[r²SCAN] BrFe2P [No. 99], no spin: D(E) averaged from about 0.4 eV below to about 0.4 eV above EF = 0.799 states/eV per atom
[PBE0@PBE] CGe2O6 [No. 21], on the lattice of Si2CO6: calculated Eg^dir = 6.948 eV
[PBEsol+D3(BJ)] copper selenide CuSe [No. 194], started as NiAs type: calculated band gap Eg = 0.00 eV
[rSCAN] RuTiSi4 [R-3m]: D(E) averaged from about 0.2 eV below to about 0.2 eV above EF = 0.343 states/eV per atom
[PBE+U] rutile NiF2 [P42/mnm], -2.4% biaxial strain in the (001) plane: largest atomic spin magnetic moment = 1.869 μ_B, strain energy per atom = 7.775 meV/atom, mean in-plane stress σ∥ (positive = tensile) = -4.266 GPa [experimental value: unstrained NiF2 (rutile, P42/mnm): ordered moment = 2 μB (for Ni)]
[RPBE+D3] InSbSeTe2, sheet (remark: doubtful): ionisation energy = 4.83 eV
[SevenNet-0 (machine-learned potential)] AuInCl4 [C2/m] (remark: doubtful: it includes the strain energy of another functional's geometry): E_form = -0.75 eV/atom
[GGA-PBE] Ni3Ag3Sn2 intermetallic [No. 25]: D(E) averaged from about 0.2 eV below to about 0.2 eV above EF = 0.619 states/eV per atom